| formula | space group | system | functional | remark | isotropic hyperfine constant a_iso of ¹³⁹La [MHz] | anisotropic HF constant b of ¹³⁹La (defined by A∥ = a + 2b) [MHz] |
|---|---|---|---|---|---|---|
| hexagonal lanthanum oxide | #164 | vacancy–Si complex (V_O–Si_La), charge 0, spin 1/2, on the O site with 4 La at a mean 2.39 Å, about Cs symmetry, nucleus: La with 7 O at 2.33 to 2.77 Å, 3.85 Å from the atom with the most spin, mean of 2 alike | PBEsol on HSE06 geometries | hardly checked against measurements for such a metal; this charge is never the stable one; the orbital term is left out, and may be large; the isotropic part lacks core polarization | 16.7 | -0.32 |